DFT results

Q: What does HSE06 ΔSCF give for a Ga atom (bonded to 3 O at 1.87 to 1.96 Å and 1 Zn at 2.45 Å; 1.5 Å from the defect's centre; 0.5 Å into the amorphous InGaZnO4 from the interface) at an O vacancy (charge 0; 0.2 Å into the amorphous InGaZnO4 from the interface) in a stack of amorphous InGaZnO₄ capped with amorphous Al₂O₃ (remark: atoms' shifts narrowly missed their lab check; one small model of the interface)?
A: The core-level Ga 2p binding-energy shift (relative to the mean line inside the amorphous InGaZnO4 without the defect) is -0.95 eV.

Task: estimate the r2SCAN ΔSCF result for the nearest metal to an H on metal at an O vacancy holding one H (charge -1; with two electrons trapped on metals) in amorphous 1:1:2 indium-gallium-zinc oxide (remark: not checked against measurements; a learned potential made the glass; without the cell's charged background, about 0.2 eV higher per unit of positive charge; most sites may ionize in a larger cell; some sites include a lasting rearrangement of the glass; most sites are probably less stable than at charge +1).
Answer: core-level Ga 2p binding-energy shift (relative to its element's mean in the defect-free film, mean over 10 sites where that is Ga) -0.06 eV, core-level Ga 2p binding-energy shift (relative to its element's mean in the defect-free film, lowest of 10 sites where that is Ga) -0.27 eV and core-level Ga 2p binding-energy shift (relative to its element's mean in the defect-free film, highest of 10 sites where that is Ga) 0.37 eV

Task: estimate the r2SCAN ΔSCF on HSE06 geometries result for a Ga atom (bonded to 3 N at 1.89 Å; 4.4 Å from the defect's centre; 1.0 Å into the Al0.25Ga0.75N from the interface at the metal face (0001) of Al0.25Ga0.75N) at interstitial H (charge +1; 1.8 Å into the amorphous Si3N4 from the interface at the metal face (0001) of Al0.25Ga0.75N) in a stack of Si3N4 on the polar faces of Al0.25Ga0.75N (remark: atoms' shifts narrowly missed their lab check; one small model of the interface; includes a wider rearrangement of the stack; a bond of the stack has broken).
Answer: core-level Ga 2p binding-energy shift (relative to the mean line inside the Al0.25Ga0.75N without the defect) 1.10 eV

Task: estimate the HSE06 ΔSCF result for a Ga atom (bonded to 1 O at 1.84 Å, 1 F at 1.87 Å and 2 As at 2.45 to 2.54 Å; bonded to the added F; 0.6 Å into the In0.5Ga0.5As from the interface) at a Ga dangling bond (backed by two As and one O) with added F (charge 0; at the interface) in a stack of Al₂O₃ on In₀.₅Ga₀.₅As(001) (cation-term.) (remark: atoms' shifts narrowly missed their lab check; one small model of the interface; the alloy is an ordered stand-in).
Answer: core-level Ga 2p binding-energy shift (relative to the same atom without the defect) 0.48 eV

Q: What does HSE06 ΔSCF on r2SCAN geometries give for a Ga atom (neighbours O at 1.87, 1.91, 1.92 and 1.99 Å; H at 1.80 Å; nearest metal Zn at 2.84 Å; 1.8 Å from the defect) at interstitial H (charge -1; as H on metal; nearest metals Ga at 1.8 Å, In at 1.9 Å, Ga at 2.6 Å, In at 2.8 Å and Zn at 3.5 Å) in amorphous InGaZnO4 (cooled at 3 K/ps) (remark: not checked against measurements; a learned potential made the glass; usually not the lowest form at this charge; includes a lasting rearrangement of the glass; without the cell's charged background, about 0.2 eV higher per unit of positive charge)?
A: The core-level Ga 2p binding-energy shift (relative to its element's mean in the defect-free film) is -0.17 eV.

Q: What does r2SCAN ΔSCF give for a Ga atom (neighbours O at 1.84, 1.89, 1.91, 1.94 and 2.12 Å; nearest metal Ga at 2.84 Å; 1.95 Å from the defect) at an O vacancy (charge +2; the missing O was bonded to 3 Ga; nearest metals Ga at 1.9 Å, Ga at 1.9 Å, Ga at 2.0 Å, Ga at 3.1 Å and Ga at 3.2 Å) in Ga₂O₃ in the amorphous phase (remark: not checked against measurements; a learned potential made the glass; without the cell's charged background, about 0.2 eV higher per unit of positive charge)?
A: The core-level Ga 2p binding-energy shift (relative to its element's mean in the defect-free film) is 0.35 eV.

Q: What does PBEsol ΔSCF on r2SCAN geometries give for substitutional tantalum on the gallium site in GaAs (charge +2, atom: Ga with 4 As at 2.44 to 2.53 Å, 4.1 Å from the defect) (remark: such values missed their lab check, which had only other elements; one k-point can split like atoms by about 0.3 eV)?
A: The core-level Ga 2p binding-energy shift (relative to the perfect crystal) is 0.46 eV.

Task: estimate the HSE06 ΔSCF on r2SCAN geometries result for a Ga atom (with a share of the trapped electrons; neighbours O at 1.85, 1.87 and 1.97 Å; nearest metal Ga at 2.42 Å; 1.68 Å from the defect) at an O vacancy holding one H (charge -1; as H on metal; the missing O was bonded to 3 Ga; nearest metals Ga at 1.6 Å, Ga at 1.7 Å, Ga at 2.1 Å, Ga at 3.4 Å and Ga at 3.5 Å) in amorphous 1:4:1 indium-gallium-zinc oxide (remark: not checked against measurements; a learned potential made the glass; metals trap two of the electrons, and in HSE06 such forms are almost never as stable as charge +1; without the cell's charged background, about 0.2 eV higher per unit of positive charge).
Answer: core-level Ga 2p binding-energy shift (relative to its element's mean in the defect-free film) -0.76 eV

Task: estimate the r2SCAN ΔSCF result for a Ga atom (with a share of the trapped electrons; neighbours O at 1.85, 1.90 and 1.94 Å; nearest metal Ga at 2.41 Å; 1.57 Å from the defect) at an O vacancy (charge 0; the missing O was bonded to 2 Ga and 1 Zn; nearest metals Ga at 1.4 Å, Ga at 1.6 Å, Zn at 2.3 Å, Ga at 2.8 Å and Ga at 3.2 Å) in amorphous Ga-Zn oxide (Ga:Zn = 5:1) (remark: not checked against measurements; a learned potential made the glass).
Answer: core-level Ga 2p binding-energy shift (relative to its element's mean in the defect-free film) -0.40 eV

Q: What does r2SCAN ΔSCF give for a metal with a share of the trapped electrons at an O vacancy holding one H (charge -1; with two electrons trapped on metals) in amorphous In-Ga mixed oxide with a molar In-to-Ga ratio of 1:2 (remark: not checked against measurements; a learned potential made the glass; without the cell's charged background, about 0.2 eV higher per unit of positive charge; some sites aren't minima in HSE06; some sites include a lasting rearrangement of the glass; most sites are probably less stable than at charge +1)?
A: The core-level Ga 2p binding-energy shift (relative to its element's mean in the defect-free film, mean over 17 sites where that is Ga) is -0.52 eV, the core-level Ga 2p binding-energy shift (relative to its element's mean in the defect-free film, lowest of 17 sites where that is Ga) is -0.85 eV and the core-level Ga 2p binding-energy shift (relative to its element's mean in the defect-free film, highest of 17 sites where that is Ga) is -0.07 eV.

Q: What does LAK ΔSCF on r2SCAN geometries give for a Ga atom (neighbours O at 1.80, 1.85 and 1.86 Å; H at 1.58 Å; nearest metal Zn at 2.98 Å; 1.58 Å from the defect) at an O vacancy with one H 2.4 Å away (charge -1; as H on metal; the missing O was bonded to 3 Ga; the metals nearest to the vacant site are Ga at 1.4 Å, Zn at 2.0 Å, Ga at 2.3 Å, Zn at 3.0 Å and Ga at 3.2 Å) in amorphous 1:2:1 indium-gallium-zinc oxide (remark: not checked against measurements; a learned potential made the glass; metals trap two of the electrons, and in HSE06 such forms are almost never as stable as charge +1; without the cell's charged background, about 0.2 eV higher per unit of positive charge)?
A: The core-level Ga 2p binding-energy shift (relative to its element's mean in the defect-free film) is -0.22 eV.

Q: What does HSE06 ΔSCF on r2SCAN geometries give for a Ga atom (with a share of the trapped electrons; neighbours O at 1.84, 1.86 and 1.94 Å; nearest metal Zn at 2.65 Å; 1.41 Å from the defect) at an O vacancy (charge 0; the missing O was bonded to 1 In, 1 Ga and 2 Zn; nearest metals Ga at 1.4 Å, Zn at 1.6 Å, Zn at 1.7 Å, In at 2.7 Å and Zn at 3.3 Å) in amorphous 5:1:6 indium-gallium-zinc oxide (remark: not checked against measurements; a learned potential made the glass)?
A: The core-level Ga 2p binding-energy shift (relative to its element's mean in the defect-free film) is 0.03 eV.

Task: estimate the HSE06 ΔSCF on r2SCAN geometries result for a Ga atom (neighbours O at 1.81, 1.89 and 1.90 Å; H at 1.62 Å; nearest metal Ga at 2.98 Å; 1.62 Å from the defect) at an O vacancy holding one H (charge +1; as H on metal; the missing O was bonded to 1 Ga and 3 Zn; nearest metals Ga at 1.8 Å, Zn at 2.3 Å, Zn at 2.4 Å, Zn at 2.5 Å and Zn at 3.6 Å) in amorphous Ga-Zn oxide (Ga:Zn = 1:2) (remark: not checked against measurements; a learned potential made the glass; without the cell's charged background, about 0.2 eV higher per unit of positive charge).
Answer: core-level Ga 2p binding-energy shift (relative to its element's mean in the defect-free film) 0.38 eV

Task: estimate the r2SCAN ΔSCF result for a pair made of substitutional phosphorus on the germanium site and substitutional gallium on the silicon site in zinc blende SiGe (space group F-43m) (an ordered alloy, charge 0, atom: Ga with 3 Ge at 2.42 to 2.43 Å and 1 P at 2.44 Å, part of the defect) (remark: such values missed their lab check, which had only other elements; one k-point can split like atoms by about 0.3 eV).
Answer: core-level Ga 2p binding-energy shift (relative to Ga on Si's site at charge -1) 0.66 eV, initial-state part of the Ga 2p shift (relative to Ga on Si's site at charge -1) 0.58 eV and final-state (screening) part of the Ga 2p shift (relative to Ga on Si's site at charge -1) 0.08 eV

Task: estimate the PBEsol ΔSCF on HSE06 geometries result for a Ga atom (bonded to 4 O at 1.80 to 1.90 Å; 2.4 Å from the defect's centre; 6.8 Å into the amorphous InGaZnO4 from the interface) at an O vacancy with added 2 H (charge +4; 5.5 Å into the amorphous InGaZnO4 from the interface) in a stack of amorphous InGaZnO₄ capped with amorphous HfO₂ (remark: atoms' shifts narrowly missed their lab check; one small model of the interface; includes a wider rearrangement of the stack; atoms move off their sites; the passivant doesn't stay bonded at the defect).
Answer: core-level Ga 2p binding-energy shift (relative to the same atom without the defect) 0.80 eV, initial-state part of the Ga 2p shift (relative to the same atom without the defect) 0.79 eV and final-state (screening) part of the Ga 2p shift (relative to the same atom without the defect) 0.01 eV

Task: estimate the r2SCAN ΔSCF result for a Ga atom (with a share of the trapped electrons; neighbours O at 1.89, 1.91 and 1.93 Å; nearest metal Ga at 2.58 Å; 1.56 Å from the defect) at an O vacancy holding one H (charge -1; as H on metal; the missing O was bonded to 1 In and 2 Ga; nearest metals Ga at 1.6 Å, Ga at 1.6 Å, In at 2.3 Å, In at 3.4 Å and Ga at 3.6 Å) in amorphous In-Ga mixed oxide with a molar In-to-Ga ratio of 1:1 (remark: not checked against measurements; a learned potential made the glass; metals trap two of the electrons, and in HSE06 such forms are almost never as stable as charge +1; without the cell's charged background, about 0.2 eV higher per unit of positive charge).
Answer: core-level Ga 2p binding-energy shift (relative to its element's mean in the defect-free film) -0.26 eV

Q: What does HSE06 ΔSCF on r2SCAN geometries give for a Ga atom (with a share of the trapped electrons; neighbours O at 1.83, 1.89 and 1.91 Å; nearest metal Ga at 2.44 Å; 1.66 Å from the defect) at an O vacancy (charge 0; the missing O was bonded to 2 In and 2 Ga; nearest metals Ga at 1.7 Å, Ga at 1.8 Å, In at 2.0 Å, In at 2.4 Å and In at 3.5 Å) in amorphous In-Ga-Zn oxide (In:Ga:Zn = 3:2:1) (remark: not checked against measurements; a learned potential made the glass; includes a lasting rearrangement of the glass)?
A: The core-level Ga 2p binding-energy shift (relative to its element's mean in the defect-free film) is -0.38 eV.

Task: estimate the HSE06 ΔSCF on r2SCAN geometries result for a Ga atom (neighbours O at 1.83, 1.85 and 1.85 Å; H at 1.58 Å; nearest metal Zn at 2.95 Å; 1.58 Å from the defect) at interstitial H (charge -1; as H on metal; nearest metals Ga at 1.6 Å, Ga at 2.0 Å, Ga at 2.9 Å, In at 3.0 Å and Zn at 3.3 Å) in amorphous In-Ga-Zn oxide (In:Ga:Zn = 1:3:6) (remark: not checked against measurements; a learned potential made the glass; usually not the lowest form at this charge; without the cell's charged background, about 0.2 eV higher per unit of positive charge).
Answer: core-level Ga 2p binding-energy shift (relative to its element's mean in the defect-free film) -0.43 eV

Task: estimate the r2SCAN ΔSCF on HSE06 geometries result for a Ga atom (bonded to 3 O at 1.88 to 2.06 Å and 1 Zn at 2.38 Å; 1.7 Å from the defect's centre; 2.2 Å into the amorphous InGaZn4O7 from the interface) at an O vacancy (charge 0; 1.0 Å into the amorphous InGaZn4O7 from the interface) in a stack of amorphous InGaZn₄O₇ capped with amorphous Al₂O₃ (remark: atoms' shifts narrowly missed their lab check; one small model of the interface; includes a wider rearrangement of the stack; atoms move off their sites).
Answer: core-level Ga 2p binding-energy shift (relative to the same atom without the defect) -0.71 eV

Task: estimate the r2SCAN ΔSCF result for a Ga atom (neighbours O at 1.95, 1.95, 1.96 and 1.99 Å; H at 1.69 Å; nearest metal Ga at 2.67 Å; 1.69 Å from the defect) at an O vacancy with one H 2.0 Å away (charge -1; as H on metal; the missing O was bonded to 2 Ga and 2 Zn; the metals nearest to the vacant site are Ga at 1.5 Å, Zn at 1.6 Å, Ga at 2.0 Å, Zn at 2.7 Å and Zn at 2.8 Å) in amorphous Ga-Zn mixed oxide with a molar Ga-to-Zn ratio of 2:1 (remark: not checked against measurements; a learned potential made the glass; metals trap two of the electrons; without the cell's charged background, about 0.2 eV higher per unit of positive charge).
Answer: core-level Ga 2p binding-energy shift (relative to its element's mean in the defect-free film) -0.47 eV

Q: What does PBEsol ΔSCF on HSE06 geometries give for a Ga atom (bonded to 4 N at 1.92 to 1.95 Å; 3.8 Å from the defect's centre; 6.2 Å into the GaN from the interface at the Ga face (0001) of GaN) at interstitial H (charge -1; 2.9 Å into the GaN from the interface at the Ga face (0001) of GaN) in a stack of epitaxial Al₀.₂₅Ga₀.₇₅N on GaN(0001) with no misfit strain relaxation (remark: atoms' shifts narrowly missed their lab check; one small model of the interface; the alloy is an ordered stand-in)?
A: The core-level Ga 2p binding-energy shift (relative to the same atom without the defect) is -0.42 eV, the initial-state part of the Ga 2p shift (relative to the same atom without the defect) is -0.41 eV and the final-state (screening) part of the Ga 2p shift (relative to the same atom without the defect) is -0.01 eV.

Task: estimate the HSE06 ΔSCF on r2SCAN geometries result for a Ga atom (with a share of the trapped electrons; neighbours O at 1.93, 2.01, 2.01 and 2.08 Å; nearest metal Ga at 2.65 Å; 1.6 Å from the defect) at an O vacancy (charge 0; the missing O was bonded to 2 Ga and 2 Zn; nearest metals Ga at 1.5 Å, Ga at 1.6 Å, Zn at 2.5 Å, Zn at 2.8 Å and Zn at 3.3 Å) in amorphous 1:1:4 indium-gallium-zinc oxide (remark: not checked against measurements; a learned potential made the glass; includes a lasting rearrangement of the glass).
Answer: core-level Ga 2p binding-energy shift (relative to its element's mean in the defect-free film) -0.19 eV

Task: estimate the LAK ΔSCF on r2SCAN geometries result for a Ga atom (with a share of the trapped electrons; neighbours O at 1.86, 1.91 and 1.91 Å; nearest metal Ga at 2.41 Å; 1.0 Å from the defect) at an O vacancy with one H 2.2 Å away (charge -1; as H on metal; the missing O was bonded to 1 In and 2 Ga; the metals nearest to the vacant site are Ga at 1.0 Å, Ga at 1.8 Å, In at 2.7 Å, In at 3.0 Å and Zn at 3.4 Å) in amorphous 2:1:1 indium-gallium-zinc oxide (remark: not checked against measurements; a learned potential made the glass; metals trap two of the electrons, and in HSE06 such forms are almost never as stable as charge +1; without the cell's charged background, about 0.2 eV higher per unit of positive charge).
Answer: core-level Ga 2p binding-energy shift (relative to its element's mean in the defect-free film) -0.53 eV

Task: estimate the HSE06 ΔSCF result for a Ga atom (bonded to 4 O at 1.83 to 1.87 Å; 2.6 Å from the defect's centre; 6.1 Å into the amorphous In3GaZn2O8 from the interface) at an O vacancy (charge 0; 6.8 Å into the amorphous In3GaZn2O8 from the interface) in a stack of amorphous In₃GaZn₂O₈ capped with amorphous Al₂O₃ (remark: atoms' shifts narrowly missed their lab check; one small model of the interface; includes a wider rearrangement of the stack; atoms move off their sites).
Answer: core-level Ga 2p binding-energy shift (relative to the same atom without the defect) -0.58 eV